DFT results

TiV3O9 (space group Cc) by r2SCAN+U (remark: the magnetic order is undecided) → largest site-resolved magnetic moment 0.57 μB, μ_0M_s 0.06 T, E(lowest non-FM order) − E(FM) 1 meV per magnetic atom